Crystal; System; Functional; Ground-state q_Bader(O) [e]; Δq_Bader(O) relative to the pristine bulk [e]
α-quartz SiO2; hafnium-sulfur pair (Hf_Si–S_O), charge 0, atom: O with 1 Si at 1.60 Å and 1 Hf at 1.92 Å, 1.9 Å from the defect; r²SCAN; -1.43; 0.19
monoclinic ZrO2; substitutional tellurium impurity at the oxygen site (Te_O), charge +2, on the O site with 3 Zr at 2.05 to 2.16 Å, atom: O with 3 Zr at 2.14 to 2.30 Å and 1 Te at 2.20 Å, 2.2 Å from the defect; r²SCAN; -1.28; 0.02